DFT results

1. Si30C10O55H30 supercell representing OSG (SiCOH) with 1 terminal methyl per 3 Si, reaction Si-O + HBr → Si-Br + H-O of one molecule with one Si-O bond, single typical site: bond length 1.61 Å, Si under attack with 4 O neighbors, departing O with 2 Si neighbors and a bond angle of 138°: PBE0-D3(BJ) on r²SCAN+rVV10 geometries (remark: the glass is a bond-switching model) calculated band gap Eg at Γ of the pristine host (no molecule present) 8.08 eV, calculated zone-center band gap of the supercell with the intact molecule next to the reaction site 7.44 eV, calculated transition-state band gap at Γ 7.31 eV, calculated Γ-point electronic gap of the cell in the reaction's final state 7.34 eV
2. glassy LaAlO3, reaction Al-O + CH3OH → Al-OCH3 + H-O of one molecule with one Al-O bond, at one 1.78 Å bond picked for a low transition state and for a low product, with the attacked Al bonded to 4 O, and the leaving O to 3 Al and 1 La at angles of 91°, 92° and 175° to the bond: PBE0-D3(BJ) on r²SCAN+rVV10 geometries (remark: a learned potential made the glass; the attacked bond doesn't fully break) calculated transition-state band gap at Γ 6.12 eV, calculated Γ-point electronic gap of the cell in the reaction's final state 6.17 eV
3. glassy Zn2SiO4, reaction Si-O + HCl → Si-Cl + H-O of one molecule with one Si-O bond, single site picked for low TS energy, d(Si–O) = 1.63 Å, attacked Si coordination 4 O, leaving O coordination 1 Si + 2 Zn, angles to the bond at that O = 98°, 110°: PBE0-D3(BJ) on r²SCAN+rVV10 geometries (remark: a learned potential made the glass) calculated band gap Eg at Γ of the pristine host (no molecule present) 4.84 eV
4. amorphous GeSe, reaction Ge-Se + H2 → Ge-H + H-Se of one molecule with one Ge-Se bond, at one 2.38 Å bond picked as typical, with the attacked Ge bonded to 2 Se and 2 Ge, and the leaving Se to 2 Ge at an angle of 105° to the bond: PBE0-D3(BJ) on r²SCAN+rVV10 geometries (remark: a learned potential made the glass) calculated band gap Eg at Γ of the pristine host (no molecule present) 1.97 eV, calculated zone-center band gap of the supercell with the intact molecule next to the reaction site 1.98 eV, calculated transition-state band gap at Γ 1.72 eV, calculated Γ-point electronic gap of the cell in the reaction's final state 1.96 eV
5. glassy GeO2, reaction Ge-O + CH3OH → Ge-OCH3 + H-O of one molecule with one Ge-O bond, single typical site: bond length 1.76 Å, Ge under attack with 4 O neighbors, departing O with 2 Ge neighbors and a bond angle of 116°: PBE0-D3(BJ) on r²SCAN+rVV10 geometries (remark: a learned potential made the glass) calculated band gap Eg at Γ of the pristine host (no molecule present) 6.01 eV, calculated zone-center band gap of the supercell with the intact molecule next to the reaction site 5.71 eV, calculated Γ-point electronic gap of the cell in the reaction's final state 5.23 eV
6. glassy InGaZnO4, reaction Zn-O + H2S → Zn-SH + H-O of one molecule with one Zn-O bond, at one 2 Å bond picked for a low transition state, with the attacked Zn bonded to 4 O, and the leaving O to 1 Ga, 2 Zn and 1 In at angles of 111°, 120° and 122° to the bond: PBE0-D3(BJ) on r²SCAN+rVV10 geometries (remark: a learned potential made the glass; the molecule falls apart with next to no barrier) calculated Γ-point electronic gap of the cell in the reaction's final state 2.99 eV
7. a-SiC:H with 42 at.% H (modeled as Si40C44H60), reaction Si-Si + CH3OH → Si-OCH3 + H-Si of one molecule with one Si-Si bond, at one representative 2.47 Å bond, attacked Si coordinated to 3 C and 1 Si, leaving Si coordinated to 3 C and 1 Si at 101°, 110° and 119° to that bond: r²SCAN+rVV10 (remark: the glass is a bond-switching model) calculated band gap Eg at Γ of the pristine host (no molecule present) 3.24 eV, calculated zone-center band gap of the supercell with the intact molecule next to the reaction site 3.30 eV, calculated transition-state band gap at Γ 2.93 eV, calculated Γ-point electronic gap of the cell in the reaction's final state 3.28 eV
8. glassy TeO2, reaction Te-O + H2O → Te-OH + H-O of one molecule with one Te-O bond, single 2.11 Å bond picked for low TS energy, attacked Te 4-fold coordinated by O, leaving O 2-fold coordinated by Te, bond angle at that O 125°: r²SCAN+rVV10 (remark: a learned potential made the glass) calculated band gap Eg at Γ of the pristine host (no molecule present) 3.00 eV, calculated zone-center band gap of the supercell with the intact molecule next to the reaction site 3.19 eV, calculated transition-state band gap at Γ 2.84 eV, calculated Γ-point electronic gap of the cell in the reaction's final state 2.69 eV
9. amorphous SiOₓ with x = 1.75 (modelled as Si40O70), reaction Si-O + HBr → Si-Br + H-O of one molecule with one Si-O bond, at one 1.64 Å bond picked for a low product, with the attacked Si bonded to 4 O, and the leaving O to 2 Si at an angle of 128° to the bond: PBE0-D3(BJ) on r²SCAN+rVV10 geometries (remark: the glass is a bond-switching model; a higher saddle may lie on the way) calculated transition-state band gap at Γ 6.66 eV
10. glassy Y2O3, reaction Y-O + NH3 → Y-NH2 + H-O of one molecule with one Y-O bond, one typical site: 2.44 Å bond, attacked Y with 6 O neighbors, leaving O with 4 Y neighbors, angles to the bond 100°, 106° and 142°: r²SCAN+rVV10 (remark: a learned potential made the glass; the attacked bond doesn't fully break) calculated transition-state band gap at Γ 4.05 eV, calculated Γ-point electronic gap of the cell in the reaction's final state 3.70 eV
11. hydrogenated amorphous silicon carbonitride (a-SiCN:H, 21 at.% H, Si46N32C26H28 cell), reaction Si-H + H2 → Si-H + H2 of one molecule with one Si-H bond, Si–H site (1.46 Å, chosen for a low product energy): attacked Si bonded to 1 H, 2 N, 1 C, leaving H to 1 Si: PBE0-D3(BJ) on r²SCAN+rVV10 geometries (remark: the glass is a bond-switching model; this glass's gap and easiest reactions may be those of defects) calculated band gap Eg at Γ of the pristine host (no molecule present) 3.19 eV, calculated zone-center band gap of the supercell with the intact molecule next to the reaction site 3.19 eV, calculated transition-state band gap at Γ 3.04 eV, calculated Γ-point electronic gap of the cell in the reaction's final state 3.19 eV
12. glassy Al3O3N, reaction Al-N + HCl → Al-Cl + H-N of one molecule with one Al-N bond, at one 1.97 Å bond picked for a low transition state and for a low product, with the attacked Al bonded to 2 O and 2 N, and the leaving N to 4 Al at angles of 106°, 113° and 117° to the bond: PBE0-D3(BJ) on r²SCAN+rVV10 geometries (remark: a learned potential made the glass) calculated band gap Eg at Γ of the pristine host (no molecule present) 5.47 eV
13. organosilicate glass (SiCOH) with one methyl group to each Si (modelled as Si22C22O33H66), reaction Si-O + H2S → Si-SH + H-O of one molecule with one Si-O bond, at one 1.65 Å bond picked for a low product, with the attacked Si bonded to 3 O and 1 C, and the leaving O to 2 Si at an angle of 128° to the bond: PBE0-D3(BJ) on r²SCAN+rVV10 geometries (remark: the glass is a bond-switching model) calculated band gap Eg at Γ of the pristine host (no molecule present) 7.60 eV, calculated zone-center band gap of the supercell with the intact molecule next to the reaction site 6.72 eV, calculated transition-state band gap at Γ 6.23 eV, calculated Γ-point electronic gap of the cell in the reaction's final state 7.17 eV
14. glassy HfAl2O5, reaction Al-O + HCl → Al-Cl + H-O of one molecule with one Al-O bond, one representative site: d(Al–O) = 1.8 Å, attacked Al neighbors 5 O, leaving O neighbors 2 Al + 1 Hf, ∠Al–O–X = 101°, 103° from this bond: PBE0-D3(BJ) on r²SCAN+rVV10 geometries (remark: a learned potential made the glass) calculated band gap Eg at Γ of the pristine host (no molecule present) 6.58 eV
15. amorphous silicon oxycarbide with 9% C and no H (modelled as Si42C10O64), reaction Si-O + HBr → Si-Br + H-O of one molecule with one Si-O bond, at one 1.65 Å bond picked for a low transition state, with the attacked Si bonded to 3 O and 1 C, and the leaving O to 2 Si at an angle of 92° to the bond: PBE0-D3(BJ) on r²SCAN+rVV10 geometries (remark: the glass is a bond-switching model) calculated band gap Eg at Γ of the pristine host (no molecule present) 6.71 eV, calculated zone-center band gap of the supercell with the intact molecule next to the reaction site 6.35 eV, calculated Γ-point electronic gap of the cell in the reaction's final state 6.31 eV
16. bridged organosilica glass (SiCOH) with 25% CH2 and 75% O bridges (simulated as Si32C16O48H32), reaction Si-O + CH3OH → Si-OCH3 + H-O of one molecule with one Si-O bond, one site picked for a low-lying TS, d(Si–O) = 1.64 Å, ∠Si–O–Si = 131°, attacked Si bound to 3 O + 1 C, leaving O to 2 Si: PBE0-D3(BJ) on r²SCAN+rVV10 geometries (remark: the glass is a bond-switching model; the highest of 2 saddles) calculated transition-state band gap at Γ 7.23 eV